Simulation summary

According to HISS, a regular Si-O bond near the interface of amorphous SiO2 on amorphous InGaZnO4 (model 2) (0.8 Å into the amorphous SiO2 from interface 2, total charge 0, reaction: Si-O + H2 → Si-H + H-O) (remark: one path at one site in one model; an end point may not be fully relaxed; more than one step, with one saddle converged; not checked against measurements) has an energy of the transition state with respect to the neutral site plus free H$_2$ of 2.10 eV.